reaction Ge(NH$_{2}$)$_{4}$(g) + e⁻ → Ge(NH$_{2}$)$_{3}$⁻(g) + NH$_{2}$(g) by PBE0-D3(BJ)//ωB97X-D3(BJ) (remark: not checked against measurements) → thermochemical threshold at 0 K 2.23 eV
gas-phase dissociative electron attachment e⁻ + SiH2(OMe) → SiH2⁻ + OCH3 by ωB97M-V//ωB97X-D3(BJ) (remark: not checked against measurements) → thermochemical threshold at 0 K 2.58 eV
reaction SeH(CF$_{3}$)(g) + e⁻ → SeH⁻(g) + CF$_{3}$(g) by ωB97M-V//ωB97X-D3(BJ) (remark: not checked against measurements) → thermochemical threshold at 0 K 0.67 eV
gas-phase dissociative electron attachment e⁻ + GeMe3(OiPr) → GeMe2(OiPr)⁻ + CH3 by PBE0-D3(BJ)//ωB97X-D3(BJ) (remark: not checked against measurements) → thermochemical threshold at 0 K 1.83 eV
electron-induced heterolytic cleavage ZrI$_{2}$ → ZrI⁺ + I⁻ in the gas phase by ωB97M-V//ωB97X-D3(BJ) (remark: not checked against measurements) → thermochemical threshold at 0 K 7.33 eV
the gas-phase dissociative electron attachment e⁻ + BCl2(OH) → BCl(OH) + Cl⁻ by B2GP-PLYP-D3(BJ)//ωB97X-D3(BJ) (remark: not checked against measurements) → thermochemical threshold at 0 K 1.55 eV
electron-induced heterolytic cleavage PdF$_{4}$ → PdF$_{3}$⁺ + F⁻ in the gas phase by ωB97M-V//ωB97X-D3(BJ) (remark: not checked against measurements; a ground state's spin is unsure) → thermochemical threshold at 0 K 10.63 eV
dissociative attachment of a free electron to NbOBr$_{3}$ (gas phase, products NbOBr$_{2}$⁻ and Br) by CCSD(T)//ωB97X-D3(BJ) (remark: not checked against measurements; some of this molecule's thresholds have a large triples correction) → thermochemical threshold at 0 K 1.54 eV
gas-phase dissociative electron attachment e⁻ + ZnMeEt → ZnEt⁻ + CH3 by ωB97M-V//ωB97X-D3(BJ) (remark: not checked against measurements) → thermochemical threshold at 0 K 2.34 eV
gas-phase dissociative ionization e⁻ + Al(MeCp)Me → AlMe + MeCp⁺ + 2 e⁻ by PBE0-D3(BJ)//ωB97X-D3(BJ) (remark: not checked against measurements; a ground state's spin is unsure) → thermochemical threshold at 0 K 9.97 eV
dissociative ionization of gas-phase NiI(NH$_{2}$) by electron impact to give Ni(NH$_{2}$)⁺ + I + 2e⁻ by CCSD(T)//ωB97X-D3(BJ) (remark: not checked against measurements) → thermochemical threshold at 0 K 10.57 eV
the gas-phase dissociative ionization e⁻ + MnO(OH) → Mn(OH)⁺ + O + 2 e⁻ by B2GP-PLYP-D3(BJ)//ωB97X-D3(BJ) (remark: not checked against measurements) → thermochemical threshold at 0 K 11.33 eV